DFT results

PtCo (C2/m, No. 12) was studied in r²SCAN, where its ΔE<sub>f</sub> equals -0.1 eV atom⁻¹. As measured, PtCo (P4/mmm) has a formation enthalpy of -26.8 kJ/mol (ordered).